[LAK on r2SCAN geometries] F-43m BAs with [Sn_B] = 2.3×10²¹ cm⁻³ (6.25% of B sites), periodic neutral impurities, r2SCAN lattice of the undoped host, spin-orbit coupling neglected (remark: not checked against measurements): EF − EC (rigid-band approximation, undoped host at the same electron concentration) = 0.436 eV, density of states at EF with the host bands unperturbed and EF shifted to give the same electron concentration = 9.3e+21 per eV per cm³
[r2SCAN] Er-doped antipolar orthorhombic Pbca Hf0.5Zr0.5O2 with 6.25% Er on the cation sites and 1.56% charge-compensating O vacancies on the O sites, in-plane cell vectors of the polar phase's (001) plane scaled by -2% biaxial strain, own orientation of lowest energy, one special quasi-random Hf15Zr15Er2O63 cell (remark: not checked against measurements): min(apc, bpc, cpc) = 4.964 Å, bpc (apc ≤ bpc ≤ cpc) = 5.171 Å, largest pseudocubic lattice parameter = 5.273 Å
[r2SCAN + T-matrix and Boltzmann transport] zinc-blende GeSi [F-43m], interstitial Pt, ordered model, neutral (remark: this method missed its lab check; may not be converged in the phonon mesh; rough, as it's largely extrapolated to long waves; the real, disordered material conducts heat much less well; rough, as an atom is too loosely held to be harmonic): lattice thermal conductivity κL (300 K, 1e21 defects/cm³) = 8.81 W/(m·K)
[r2SCAN ΔSCF on r2SCAN+rVV10 geometries] bare monoclinic HfO2(001), surface Hf atom (bonded to 5 O, and to 2 F of the adsorbate; 0.8 Å below the adsorbate-free surface's top heavy atom) beside intact adsorbed WF6, coverage 0.95 per nm² (remark: its lab check passed, but had no case like this; the surface is metastable, as it has a lower form; at best metastable, as a reacted form is lower; a bond of the surface opens; less sure for a transition metal in a compound): XPS chemical shift of Hf 4f7/2 from the substrate component = 0.27 eV, ΔBE_initial(Hf 4f7/2) vs. substrate peak = 0.02 eV, final-state term of ΔEB(Hf 4f7/2) relative to the substrate peak = 0.25 eV
[optB88-vdW//rev-vdW-DF2] reaction Ru(PhEt)(chd)* + O* → Ru(chd)* + cyclo[C(CH2CH3)CH(O)CHCHCHCH]* on Ru(10-15) precovered with 5.9 O per nm², 1.69 nm² cell, PhEt: ethylbenzene, chd: 1,3-cyclohexadiene (remark: the same calculation in rev-vdW-DF2 missed its lab check on clean surfaces' barriers; a bond is so stretched that an adsorbate may be little more than its pieces; the layer rearranges into a higher form than its reference, and a lower one may exist; the search may have missed a lower arrangement of the layer; the barrier may be too low, as DFT didn't follow the whole path; only an estimate, as no saddle converged): ΔE‡ from the separately adsorbed reactants = 1.35 eV
[rev-vdW-DF2] α-cristobalite SiO2(101) with 4.9 single silanols per nm², band of the O-H stretch of weakly hydrogen-bonded OH bonded to Si (the higher in wavenumber of 2 such; one mode per cell) at the reacting site before the step Hf-O-H* + TiCl4 → Hf-O-TiCl3* + HCl (earlier: HfCl4 binds at O-H and loses Cl as HCl, then H2O replaces the grafted group's Cl with OH, releasing HCl (three times)), 1.6 nm² cell (remark: such values missed their lab check in r2SCAN+rVV10): wave number (harmonic) = 3637 1/cm
[HSE06] rutile GeO2 [P42/mnm], Ga on Ge's site next to Ga on Ge's site, charge 0, spin 1, about Cs symmetry, nucleus: Ga with 6 O at 1.89 to 2.06 Å, part of the defect, 2.06 Å from the atom with the most spin (remark: the isotropic part lacks core polarization): ⁶⁹Ga A-tensor eigenvalue of least magnitude = -18.7 MHz, ⁶⁹Ga principal hyperfine coupling constant (second largest in magnitude) = -19.2 MHz, ⁶⁹Ga principal hyperfine coupling constant (largest in magnitude) = -19.3 MHz
[r2SCAN] cubic Cu [Fm-3m, cubic], (100) cleavage through a layer of substitutional Li on Cu sites, Γ_Li = 3.92 nm⁻² (1 per 4 primitive 2D cells), cell charge q = 0, cleavage between atomic planes spaced by 1.79 Å, pre-cleavage state with Li in the host: Li Bader charge = 0.84 e, nearest Li–Cu separation = 2.527 Å, out-of-plane expansion at the sheet = 0.04 Å
[LAK on r2SCAN geometries] gallium zinc oxide (amorphous, 1 Ga per 2 Zn), Zn atom (bonded to 4 O; 3.36 Å from the defect) at an O vacancy (charge +2; the missing O was bonded to 2 Ga and 1 Zn; nearest metals Zn at 2.8 Å, Ga at 2.9 Å, Ga at 3.0 Å, Zn at 3.0 Å and Ga at 3.3 Å) (remark: such values missed their lab check; a learned potential made the glass; includes a lasting rearrangement of the glass): nuclear quadrupole coupling constant C_Q of ⁶⁷Zn = 25.3 MHz
[rev-vdW-DF2] surface reaction of adsorbed Si2H6 with adsorbed Br, giving adsorbed SiH3SiH2 and HBr, on Si-terminated tetragonal MoSi2(112) carrying 6.5 pre-adsorbed Br per nm², slab area 1.24 × 10⁻¹⁴ cm² per cell (remark: this method missed its lab check on clean surfaces' barriers; the surface itself rearranges; the layer rearranges into a higher form than its reference, and a lower one may exist; the layer has a lower arrangement that the search missed; the barrier may be too high, as the path starts above the reactants' lowest state): reverse reaction barrier with respect to separately adsorbed products = 1.17 eV
[LAK ΔSCF on r2SCAN geometries] amorphous In-Ga-Zn oxide (In:Ga:Zn = 3:1:1), Zn atom (neighbours O at 1.84, 1.93, 1.94 and 2.10 Å; nearest metal Ga at 2.89 Å; 2.39 Å from the defect) at an O vacancy (charge +2; the missing O was bonded to 1 In, 1 Ga and 1 Zn; nearest metals In at 2.1 Å, Ga at 2.1 Å, Zn at 2.4 Å, In at 3.2 Å and Ga at 3.3 Å) (remark: not checked against measurements; a learned potential made the glass; without the cell's charged background, about 0.2 eV higher per unit of positive charge): ΔBE(Zn 2p) relative to the Zn mean in the defect-free film = 0.14 eV
[PBEsol] Pca2₁ ZrO2 with 6.25% Ca on cation sites, compensated by vacancies on 3.12% of O sites, biaxially strained (+2%) (001) film, single Zr30Ca2O62 SQS, coherent polarization reversal by exchange of the polar and nonpolar spacer layers (remark: not checked against measurements; the polar phase is strongly distorted): transition-state energy for polarization switching, relative to the initial polar state = 22.1 meV per formula unit, relative energy of the reversed state (initial state = 0, dopants not redistributed) = 20.0 meV per formula unit, spontaneous polarization Ps (half the switched charge along c) = 35.2 μC/cm2
[rev-vdW-DF2] (111) face of bare silver, ordered monolayer of the phosphonic acid C11H25O4P (R-PO(OH)2 → RPO3H* + ½ H2, R = 11-hydroxyundecyl), molecular coverage 3.97 nm⁻², 2 per periodic cell (remark: this kind of calculation missed its lab check; such tilts were far too large): average tilt of the tails away from the perpendicular to the surface = 45.5 °
[rev-vdW-DF2//r2SCAN+rVV10] otherwise clean (110)-oriented AlSb surface, reaction H2(g) + CH3* → H* + CH4(g) (exchange with a surface group; the molecule's H atom bonds to the surface group's C atom, and the rest of the molecule stays on the surface) at a surface Al atom, with an H-terminated Sb neighbour, 1.61 nm² supercell (remark: not checked against measurements): adsorption energy of the reactant before it reacts (negative values mean binding) = -0.07 eV, ΔE_rxn from the separated reactants to the separated products = 0.09 eV, ΔE_rxn from the separated reactants to the separated products, at the most favourable site found = -0.17 eV, reaction energy to the adsorbed product state, referenced to the separated reactants, before desorption = -0.09 eV, energy needed to release the adsorbed product into the gas phase = 0.18 eV
[HSE06] regular Si-O bond adjacent to the SiO2/Si(001) interface, 0.7 Å into the amorphous SiO2 from interface 1, total charge 0, reaction: among the atoms of Si-O + HCl, a step that breaks Cl-H and forms Si-Cl and O-H (remark: one path at one site in one model; a more direct path may be much lower; not checked against measurements): activation energy of the forward reaction = 1.67 eV, reverse activation energy = 0.19 eV
[RPBE on PBEsol geometries] W [Im-3m], S on W's site at the 1/2⟨111⟩ 71° mixed dislocation, Burgers vector 1/2⟨111⟩, line along ⟨111⟩, glide plane (110), one defect per 8.2 Å of line (remark: the same calculation in r2SCAN missed its lab check): dislocation binding energy Eb (Eb > 0 means attraction) = 2.07 eV